e + SiCl3(O2CH) → Cl + SiCl2(O2CH)+ + 2e (dissociative ionization, gas phase) was studied in PBE0-D3(BJ)//ωB97X-D3(BJ) (remark: not checked against measurements), where its thermochemical threshold energy at 0 K equals 11.41 eV.